Calculated properties

## Ta3Ir6CuAu2 (Immm)
optB88-vdW results
remark: doubtful: it includes the strain energy of another functional's geometry
formation energy referenced to the I4/mmm phases of TaIr₂Cu and TaIr₂Au: -0.351 meV per atom